DFT results

Crystal  Symmetry  System  Method  Remark  Result
Si  -  defect pair of a Cu interstitial defect and a substitutional Sn impurity, charge 0, spin 1/2, about C2v symmetry, nucleus: Si with 4 Si at 2.36 to 2.39 Å and 1 Cu at 2.44 Å, 2.44 Å from the atom with the most spin, mean of 2 alike  r2SCAN on HSE06 geometries  probably depends on the cell's size  site spin magnetisation (Voronoi-cell integration) 0.019 electrons
TiSi  Pnma, No. 62  vanadium diffusing by the vacancy mechanism, substituting for Ti, with an Ti vacancy partner, cell setting b < c < a  RPBE on r2SCAN geometries  the same calculation in r2SCAN missed its lab check  E_a for diffusion at constant c_v 3.04 eV
a free-standing (100) film of 6 cation layers cut from polar orthorhombic (Pca21) HfO2  -  polar axis c, 1×2 cell, bare, doped with 1 Ba for Hf and 1 O vacancy per 51 Å² cell, dopants in the second cation layer  r2SCAN on r2SCAN+rVV10 geometries  not checked against measurements; includes a lasting rearrangement of the host  E_sol per Ba (rocksalt BaO → monoclinic HfO2) 1.028 eV per Ba; vacuum-level step change ΔΔE_vac (doped minus undoped, dopant side minus opposite side) -0.10 eV
non-crystalline In–Ga–Zn oxide with [In]:[Ga]:[Zn] = 2:1:2  -  Ga atom (bonded to 4 O; 3.94 Å from the defect) at an O vacancy holding one H (charge -1; as H on metal; the missing O was bonded to 2 In and 2 Zn; nearest metals In at 2.0 Å, Zn at 2.0 Å, In at 2.1 Å, Zn at 2.3 Å and Ga at 3.4 Å)  DFT (r2SCAN)  such values missed their lab check; a learned potential made the glass; it may ionize in a larger cell; metals trap two of the electrons, and in HSE06 such forms are almost never as stable as charge +1  ⁷¹Ga QCC (C_Q) 13.1 MHz; asymmetry parameter η of the electric field gradient tensor 0.81
the reaction Si3H8* → SiH3SiH2* + SiH3* on Si-terminated C54-TiSi2(111) precovered with 4.4 CH3CH(CH3)O per nm²  -  1.36 nm² cell  rev-vdW-DF2  this method missed its lab check on clean surfaces' barriers; the layer has a lower arrangement that the search missed; the saddle has no imaginary mode on a rigid slab; the surface itself rearranges; counts from the reactant's rearranged layer; the top may be too high, as its layer is in a higher form than the reactant's; the search may have missed a lower arrangement of the layer; it binds differently on the clean surface  coverage-induced shift of the transition-state energy from its clean-surface value, both relative to the gas phase 2.62 eV
wurtzite AlN  P63mc  Sb on N's site, net spin 2 μB at charge +2 and 1 μB at charge +1  DD-r2SCAN  the spin is unsure  ε(2+/+) − E_v 1.86 eV; E_c − ε(2+/+) 4.79 eV
Mn diffusion along the coincidence-site-lattice interface between Cu(111) and N-terminated WC-structured TaN(0001)  -  domain-matched at 4:3 surface unit cells, 30° twist, TaN carrying strains of -0.6% and -0.6%  DFT-PBEsol  the same calculation in r2SCAN missed its lab check; an idealized interface  Mn–V pair migration energy along [-101] (Cu sites) 0.96 eV; Mn–V pair migration energy along [1-21] (Cu sites) 0.96 eV
amorphous Ga-Zn oxide (Ga:Zn = 2:1)  -  O atom (bonded to 2 Ga and 1 Zn; 3.07 Å from the defect) at an O vacancy holding one H (charge +1; as H on metal; the missing O was bonded to 2 Ga and 1 Zn; nearest metals Zn at 1.7 Å, Ga at 1.8 Å, Ga at 3.1 Å, Ga at 3.3 Å and Ga at 3.3 Å)  DFT (r2SCAN)  not checked against measurements; a learned potential made the glass; without the cell's charged background, about 0.2 eV higher per unit of positive charge; with the core hole its sign may differ  O 1s binding energy shift in the initial-state approximation, relative to the O mean in the pristine film -0.24 eV; initial-state O 1s core-level shift (CLS) from the same atom's binding energy in the pristine structure -0.11 eV
ZnTe  F-43m  vacancy of Te, net spin 0 μB at charge +2 and 1 μB at charge +1  DD-r2SCAN  one charge is never the lowest (negative U); such values missed their lab check  vertical emission energy for radiative electron capture at charge state +2 0.26 eV; vertical photoionization energy for electron emission from charge state +1 1.85 eV; photon energy of vertical emission on hole capture at charge +1, if radiative 0.64 eV; Franck-Condon photoionization energy for hole release from charge +2 2.23 eV
the aqueous equilibrium [Ni(C3H4N2)2(H2O)4]²⁺ + C3H4N2 ⇌ [Ni(C3H4N2)3(H2O)3]²⁺ + H2O  -  ligand, in any protonation state: imidazole  ωB97M-V/SMD//B3LYP-D4 with 12 explicit outer waters  this method missed its lab check; the method's mean absolute error on like measurements is 2.5 log units  base-10 logarithm of the binding constant K at 25 °C 2.5; standard Gibbs free energy change for the reaction at 25 °C -14.5 kJ mol⁻¹
sapphire (Al2O3)  -  defect pair of Ca replacing Al and C replacing Al, most favourable atomic arrangement for each defect charge  DD-r2SCAN  not checked against measurements  lowest eigenvalue of the elastic dipole tensor in charge state 0 (positive for lattice expansion) 16.7 eV; intermediate eigenvalue of the elastic dipole tensor in charge state 0 (positive for lattice expansion) 24.4 eV; largest principal value of the elastic dipole tensor in charge state 0 (positive for lattice expansion) 26.0 eV
ZnInGaO4  R3m, No. 160  Ca replacing Zn, ordered structural model, uncharged defects at 1 × 10²⁶ m⁻³, orientation-averaged  HSE06 (partly with r2SCAN force constants) + T-matrix and Boltzmann transport  the same calculation in r2SCAN missed its lab check; the real, disordered material conducts heat much less well; probably a little high, from the phonon mesh  excess thermal resistivity at room temperature 4.3 m K/kW
bare rutile SnO2(110)  -  C atom (in C5HF6O2; bonded to H and 2 C) of reacted hexafluoroacetylacetone (enol) (split into C5HF6O2 (on Sn) and H (on O)), coverage 0.78 per nm²  r2SCAN ΔSCF on r2SCAN+rVV10 geometries  its lab check passed, but had no case like this; other products may be lower  C 1s BE (vs. E_vac of the adsorbate-free surface, one-point calibration to experiment) 290.72 eV
HfF4(-111) facet  -  reaction Hf(OCH3)* + 3 F* → Hf vacancy + HfF3(OCH3)(g) at a top Hf atom (originally bonded to 6 F), 1.78 nm² slab cell  rev-vdW-DF2//r2SCAN+rVV10  not checked against measurements  desorption energy of the etching product 2.66 eV
ordered Hf0.5Zr0.5O2  Pc, No. 7  N interstitial defect, μ_tot(q = 0) = 1 μB, μ_tot(q = -1) = 0 μB  HISS  one vibration describes it poorly; such values missed their lab check  S (q = 0, from the q = -1 geometry) 60; ħω_eff, charge state q = 0, along the 0/-1 configuration coordinate 29 meV; S (q = -1, from the q = 0 geometry) 40; ħω_eff, charge state q = -1, along the 0/-1 configuration coordinate 42 meV; full width at half maximum of the emission band at 0 K for electron capture at charge 0 0.39 eV
4H-SiC  P63mc  W on Si's site, 4H polytype, quasi-cubic (k) Si site, charge +2  r2SCAN + T-matrix  not checked against measurements; the defect's scattering is probably a little low; a charged defect's resonance can depend on the cell's size  first (lowest) phonon-scattering resonance frequency, from phase shifts, whether sharp or broad 3.8 THz
rock-salt PbS  -  Al interstitial defect  DD-RSH-CAM  a further charge may be stable; a lower state may be missing; this method missed its lab check  upper limit of the stable charge-state range 3 e; lower end of the stable charge-state range 0.00 e
β-Si3N4 (10-10) facet functionalized with NH2 at 4.5/nm² and NH at 4.5/nm²  -  C atom (bonded to 3 H and In; C-In 2.21 Å; one of 2 alike) of intact adsorbed InMe3, adsorbed at an areal density of 0.76/nm²  PBEsol ΔSCF on r2SCAN+rVV10 geometries  not checked against measurements  C 1s BE shift relative to C coordinated to 3 H and one In in trimethylindium (TMI) vapor -1.74 eV
the reaction Ru(EtCp)2* → Ru(EtCp)* + (EtCp)* on Ru(10-15)  -  -  optB88-vdW//rev-vdW-DF2  the same calculation in rev-vdW-DF2 missed its lab check; an adsorbate's ring lies on the surface, and has nearly left its metal  transition-state energy relative to the adsorbed reactant 0.00 eV
CdSe  F-43m  cleavage on the (100) plane, cut between atomic planes 1.53 Å apart, with Se outermost on one side and Cd on the other  DFT (r2SCAN)  -  normal traction T_n at rigid opening δ = 1.05 Å 16.0 GPa; normal traction T_n at rigid opening δ = 1.4 Å 14.0 GPa; normal traction T_n at rigid opening δ = 1.9 Å 8.37 GPa; normal traction T_n at rigid opening δ = 2.6 Å 2.94 GPa; normal traction T_n at rigid opening δ = 3.6 Å 0.67 GPa
amorphous In-Zn oxide (In:Zn = 2:1)  -  Zn atom (bonded to 4 O; 3.67 Å from the defect) at interstitial H (charge +1; as a hydroxyl; nearest metals Zn at 2.3 Å, In at 2.6 Å, In at 2.7 Å, In at 2.7 Å and In at 2.8 Å)  HSE06 on r2SCAN geometries  such values missed their lab check; a learned potential made the glass; the structure isn't a minimum in HSE06  C_Q(⁶⁷Zn) -24.7 MHz
NH3-mediated oxidation of the Ge-H linkage of cluster GeH2(SiH3)-H (SiGe model) by H2O2 in H2O  -  microsolvated by 3 additional waters, 1 M etchant with its components preassociated, oxidation in a single step  ωB97M-V/C-PCM//B3LYP-D4  this method missed its lab check; B3LYP-D4 and ωB97M-V disagree, so the saddle may be misplaced; probably too high, as this functional overestimates saddles with a long O-O bond; ωB97M-V's barriers for Ge and SiGe are far above those from measured etch rates  Gibbs energy of activation at 25 °C taken as the largest increase from the reactants or any preceding minimum 170.5 kJ mol⁻¹; decadic logarithm of the Eyring–Polanyi rate per bond in s⁻¹ at 25 °C with the pre-formed etchant complex at 1 mol dm⁻³ -17.1
[Co(C2O4)(H2O)4]⁺/⁰ couple in water  -  ligand, in any protonation state: oxalate  ωB97M-V/SMD//B3LYP-D4 with 12 explicit outer waters  the method's mean absolute error on like measurements is 0.19 V  E°_red (vs. SHE) 1.53 V
otherwise hydrogen-terminated Ge(110) surface  -  reaction GeH3SiH3(g) → GeH2SiH3* + H* (dissociative adsorption) at two bonded surface atoms (bare Ge and bare Ge), in-plane supercell area 1.36 nm²  r2SCAN+rVV10  -  d(Ge–Ge) at the TS (bond formed) 2.99 Å; TS distance between the H and Ge atoms that become bonded 1.64 Å; d(Ge–H) at the TS (bond cleaved) 1.90 Å; lower-bound estimate of the transition structure's imaginary frequency 272 1/cm
NiSi  Pnma  Cd migration by the vacancy mechanism, on Si's site, paired with a vacancy of Si, axes b < a < c  DFT (r2SCAN)  -  Bader charge of Cd in the lowest-energy configuration 0.34 e; local magnetic moment on Cd in the most stable configuration 0 μ_B; relaxation volume Ω_rel of the lowest-energy state 2.6 Å³; nearest cadmium-nickel separation in the lowest-energy state 2.44 Å; nearest cadmium-silicon separation in the lowest-energy state 2.66 Å
fluorinated (-111) facet of m-HfO2 carrying 18.3 F per nm²  -  one impact of a neutral 75 eV Ar atom, at normal incidence onto a 0 K slab, aimed 0.1 Å from the highest Hf, flight line 0.54 Å from F (1.8 Å above the top) and 0.10 Å from Hf (at the top), depth below the top host atom, heights above it negative  r2SCAN molecular dynamics  one trajectory, not a mean  ΔE_pot(t = 0.7 fs) 0.00 eV; ΔE_pot(t = 4.1 fs) 0.14 eV; ΔE_pot(t = 7.5 fs) 1.99 eV; ΔE_pot(t = 11.1 fs) 12.95 eV; ΔE_pot(t = 13.5 fs) 22.40 eV; ΔE_pot(t = 15.3 fs) 22.92 eV
antipolar o-HfO2 (Pbca) with Ce substituted at 6.25% of the cation sites  -  +3% biaxial strain relative to the polar phase's (001) plane, lowest-energy orientation for this phase, one Hf30Ce2O64 SQS cell  r2SCAN+rVV10  not checked against measurements  smallest pseudocubic lattice constant 4.902 Å; intermediate edge length of the pseudocubic cell 5.197 Å; largest of the three pseudocubic cell lengths 5.409 Å
polar Pca2₁ phase of Hf0.25Zr0.75O2 with 6.25 cat.% Mg and compensating vacancies on 3.12% of O sites  -  unstressed, disorder represented by a single Zr23Hf7Mg2O62 quasirandom cell  DFT-PBEsol  not checked against measurements  direction-averaged optical permittivity 5.26
GaN  -  Pt interstitial defect, charge +1, spin 1/2, about C1 symmetry, nucleus: Ga with 4 N at 1.89 to 2.10 Å and 1 Pt at 2.45 Å, 2.45 Å from the atom with the most spin  r2SCAN on HSE06 geometries  the sign means little, as η is near 1  e²qQ/h for ⁶⁹Ga 34.2 MHz
α-cristobalite SiO2(101) slab with 4.9 single Si–OH groups per square nanometer of surface  -  reaction In-O-H* + InMe3 → In-O-InMe2* + CH4 (next cycle's ligand exchange; following O-H* + InMe3 → O-InMe2* + CH4 and then O-InMe2* + H2O → O-InMe(OH)* + CH4 and then O-InMe(OH)* + H2O → O-In(OH)2* + CH4; the grafted In is bonded to one O and one OH of the surface), A_cell = 1.63 nm²  r2SCAN+rVV10  the reference surface relaxed to a lower form; the starting fragment isn't quite the equation's; charges from the smooth valence density  net charge on the reacting O atom from Bader analysis of the transition state -1.31 e; net charge on the reacting H atom from Bader analysis of the transition state 0.56 e; net charge on the reacting In atom from Bader analysis of the transition state 1.35 e; net charge on the reacting C atom from Bader analysis of the transition state -0.52 e
the reaction Ru(cyclo[CCHCHCHCHCH])(chd)* → Ru(chd)* + cyclo[CCHCHCHCHCH]* on Al/Ru-terminated RuAl(110)  -  chd: 1,3-cyclohexadiene  harmonic transition-state theory on rev-vdW-DF2  this method missed its lab check on barriers  log₁₀(k_−1/s⁻¹), reverse step, per site with θ = 1 for each reacting adsorbate, T = 300 °C 4.5
missing Si atom near the SiO2/4H-SiC(1-100) interface  -  4H-SiC side of interface 2, depth 2.1 Å, site with 4 C neighbors  HISS  one site in one model; the defect moves or rebonds away from this site; includes a wider rearrangement of the stack; the same calculation in HSE06 missed its lab check  position of the +2/+1 charge transition level relative to the valence-band maximum of 4H-SiC 1.35 eV; position of the +1/0 charge transition level relative to the valence-band maximum of 4H-SiC 2.95 eV; position of the 0/-2 charge transition level relative to the valence-band maximum of 4H-SiC 3.23 eV